Calculated properties

Task: estimate the r2SCAN+rVV10 result for an antipolar o-ZrO$_{2}$ (201) film (Pbca, freestanding, 8 cation layers thick) (indices in the a, b, c = 10.1, 5.3, 5.1 Å setting, adsorbate-free) (remark: not checked against measurements; the k-mesh can miss a band edge).
Answer: electron affinity (from the bulk band edge, mean of both faces) 2.06 eV

Task: estimate the r2SCAN+rVV10 result for a free-standing (001) film of 8 cation layers cut from tetragonal (P42/nmc) HfO2 (indexed on a 3.6 × 3.6 × 5.2 Å cell, with 2 H2O taken up on each face per 25 Å² cell) (remark: not checked against measurements; it may have no barrier to the lower form; sensitive to the arrangement of H; only metastable; the k-mesh can miss a band edge).
Answer: electron affinity (from the bulk band edge, mean of both faces) 1.59 eV

Q: What does r2SCAN+rVV10 give for a freestanding (111)-oriented monoclinic Hf$_{0.5}$Zr$_{0.5}$O$_{2}$ (P21/c) thin film with a thickness of 5 cation layers (Hf and Zr on alternating planes, each surface covered with 1 H$_{2}$O per 49 Å² cell) (remark: not checked against measurements; sensitive to the arrangement of H; the k-mesh can miss a band edge)?
A: The electron affinity (from the bulk band edge, face with the higher vacuum level) is 2.83 eV and the electron affinity (from the bulk band edge, face with the lower vacuum level) is 2.81 eV.

Q: What does one-shot HSE06 on r2SCAN+rVV10 orbitals and geometries give for a free-standing (001) film of 6 cation layers cut from θ (C2/m) Al2O3 (indexed on a 11.8 × 2.9 × 5.6 Å cell, 2×1 cell, with 1 × (O replaced by 2 Cl) on each face per 34 Å² cell) (remark: not checked against measurements; the k-mesh can miss a band edge)?
A: The electron affinity (from the bulk band edge, mean of both faces) is 2.85 eV.

Q: What does one-shot HSE06 on r2SCAN+rVV10 orbitals and geometries give for a free-standing (100)-cut slab of Pbca TiO$_{2}$ (brookite) containing 6 layers of metal atoms (Miller indices based on a 9.2 × 5.4 × 5.1 Å unit cell, replacement of 3 O with 2 N, 1 such per 28 Å² cell on each surface) (remark: not checked against measurements; one-shot gaps come out too wide in this compound; the k-mesh can miss a band edge)?
A: The electron affinity (from the bulk band edge, mean of both faces) is 3.16 eV.